Calculated properties

Q: What does r2SCAN+rVV10 give for Rb$_{2}$CuMnS$_{4}$ (rubidium copper manganese sulfide) (space group Fddd)?
A: The site moments (Cu) is -0.09 μB, the site moments (Mn) is 2.11 μB and the site moments (S) is -0.04 μB.

Q: What does DFT-r2SCAN give for Zr$_{2}$TiAgC (zirconium titanium silver carbide) (space group P4/mmm)?
A: The mean Bader basin volume (Zr) is 15.2 Å³, the mean Bader basin volume (Ti) is 12.2 Å³, the mean Bader basin volume (Ag) is 29.2 Å³ and the mean Bader basin volume (C) is 14.7 Å³.

Q: What does DFT-HSE06 give for TlIF$_{4}$ (space group C2/c)?
A: The theoretical least direct gap is 4.36 eV, the theoretical band gap with spin-orbit coupling is 4.19 eV and the theoretical least direct gap with spin-orbit coupling is 4.29 eV.

Task: estimate the DFT-r2SCAN result for the Y-Zn-Ga compound Y$_{2}$ZnGa (space group P4/mmm).
Answer: theoretical band gap 0.00 eV